According to rev-vdW-DF2, the (100) facet of Cu2LaGe2 (I4/mmm) (8.5 Å film) has an E_vac − EF of 4.0 eV. At the DFT (LDA) level, a sheet of SnZrSe4 (C2/m) (2 layers) shows an E_vac − EF of 6.0 eV. According to DFT (PBE), F substituting for S in a sheet of SnSSe (25% F) (remark: doubtful) has an E_vac − EF of 5.0 eV. At the r2SCAN+rVV10 level, the (100) facet of TiSi (titanium monosilicide) (Cmmm) (9.0 Å film) shows an E_vac − EF of 4.0 eV.